## Al$_{2}$B$_{3}$N$_{3}$P$_{2}$ in Cm, no. 8, at 10 GPa
HSE03 results
calculated band-gap energy: 1.2 eV

## MoWTe$_{4}$, 2D sheet, in-plane strain: +4%, biaxial
DFT-PBEsol results
calculated band-gap energy: 0.0 eV

## InSc$_{2}$N$_{3}$ in P$\bar{3}$m1, no. 164
LDA (VWN) results
calculated band-gap energy: 0.9 eV

## WTeO$_{6}$, 2D sheet
DFT-PBE results
ΔE$_{f}$: -1.3 eV/atom